{"compound": "ilmenite-type cobalt titanate", "method": "r²SCAN+U", "average on-site force constant of Co [N/m]": 164, "average on-site force constant of Ti [N/m]": 367, "average on-site force constant of O [N/m]": 205}
{"compound": "orthorhombic Al2O3 (alumina)", "space_group": "Pbcn", "method": "r2SCAN", "average on-site force constant of Al [N/m]": 323, "average on-site force constant of O [N/m]": 301}
{"compound": "rhombohedral NiPtF6", "space_group": "R-3", "method": "r²SCAN+U", "average on-site force constant of Ni [N/m]": 219, "average on-site force constant of Pt [N/m]": 828, "average on-site force constant of F [N/m]": 170}
{"compound": "orthorhombic TlVO3 (thallium metavanadate)", "space_group": "Pbcm", "method": "r2SCAN", "average on-site force constant of Tl [N/m]": 27, "average on-site force constant of V [N/m]": 763, "average on-site force constant of O [N/m]": 237}
{"compound": "orthorhombic KGaH4 (potassium gallium hydride)", "space_group": "Pnma", "method": "r2SCAN", "average on-site force constant of K [N/m]": 25, "average on-site force constant of Ga [N/m]": 281, "average on-site force constant of H [N/m]": 83}
{"compound": "tetragonal AlTa2O6", "space_group": "P42/mnm", "method": "r2SCAN", "average on-site force constant of Al [N/m]": 279, "average on-site force constant of Ta [N/m]": 430, "average on-site force constant of O [N/m]": 240}
{"compound": "rhombohedral CuHPO4 (copper hydrogen phosphate)", "space_group": "R-3", "method": "r2SCAN", "average on-site force constant of Cu [N/m]": 213, "average on-site force constant of H [N/m]": 240, "average on-site force constant of P [N/m]": 994, "average on-site force constant of O [N/m]": 388}
{"compound": "monoclinic ZrGeF6", "space_group": "P2/c", "method": "r²SCAN+rVV10", "average on-site force constant of Zr [N/m]": 428, "average on-site force constant of Ge [N/m]": 166, "average on-site force constant of F [N/m]": 118}